Calculated properties

formula, symmetry, functional, remark, energy relative to the anatase structure [meV/atom]
rutile-type silica, -, TPSS, doubtful: it includes the strain energy of another functional's geometry, -64.67
titanium dioxide, Pnma, DFT-PBEsol, doubtful: it includes the strain energy of another functional's geometry, 52.40